Simulation summary

Q: What does r²SCAN give for MnGeTe₃ in R3̄, #148?
A: The bulk modulus is 23 GPa.

Q: What does r²SCAN+rVV10 give for In₂HgAg₅ in Amm2, #38?
A: The bulk modulus is 92 GPa.

Task: estimate the r²SCAN+U+rVV10 result for Mo₃Ni₂Cl₁₄ in P1̄, #2.
Answer: bulk modulus 14 GPa

Task: estimate the r²SCAN+rVV10 result for Cu3SnS8 in R-3.
Answer: bulk modulus 74 GPa

Q: What does r²SCAN give for NaAlH₄ (sodium aluminum hydride) in I4₁/a, #88?
A: The bulk modulus is 21 GPa.

Q: What does r²SCAN+rVV10 give for SnPbCs₂ in C2/c, #15?
A: The bulk modulus is 12 GPa.

Q: What does r²SCAN give for Ga₃CrV₅N₃ in P3m1, #156?
A: The bulk modulus is 145 GPa.

Task: estimate the r²SCAN result for Mn5FeGe3 in P63/mcm.
Answer: bulk modulus 93 GPa

Q: What does r²SCAN give for ZnNi₇Mn₄ in P4/mmm, #123?
A: The bulk modulus is 166 GPa.

Task: estimate the r²SCAN+rVV10 result for GaCdNb₃Ti₃ in R3, #146.
Answer: bulk modulus 143 GPa

Q: What does r²SCAN give for Fe₆TeO₁₂ in R3̄, #148?
A: The bulk modulus is 201 GPa.

Task: estimate the r²SCAN+U result for RbFeSiO4 in P21/c.
Answer: bulk modulus 42 GPa

Task: estimate the r²SCAN result for PrMn2GeSi in I4mm.
Answer: bulk modulus 85 GPa

Q: What does r²SCAN give for SnFe₃Mg₃Ge₂ in Pmmn, #59?
A: The bulk modulus is 80 GPa.

Q: What does r²SCAN give for Ti2Fe3P in P63/mmc?
A: The bulk modulus is 151 GPa.

Task: estimate the r²SCAN result for ZrScMgN₃ in R3m, #160.
Answer: bulk modulus 187 GPa

Q: What does r²SCAN+rVV10 give for NbKSe₂ in Cm, #8?
A: The bulk modulus is 56 GPa.

Task: estimate the r²SCAN+rVV10 result for MgKSb in P4/nmm, #129.
Answer: bulk modulus 27 GPa

Task: estimate the r²SCAN+rVV10 result for Cs2TlMnCl6 in P4/mmm.
Answer: bulk modulus 31 GPa

Task: estimate the r²SCAN+U result for VMg₇O₈ in R3̄m, #166.
Answer: bulk modulus 169 GPa

Task: estimate the r²SCAN result for VBO4 in I41/amd.
Answer: bulk modulus 280 GPa

Q: What does r²SCAN+U give for CoCaO₂ in P6₃mc, #186?
A: The bulk modulus is 115 GPa.

Task: estimate the r²SCAN result for TiTaMn4 in F-43m.
Answer: bulk modulus 130 GPa

Task: estimate the r²SCAN result for Fe₄SiAs₃ in P6₃/mmc, #194.
Answer: bulk modulus 113 GPa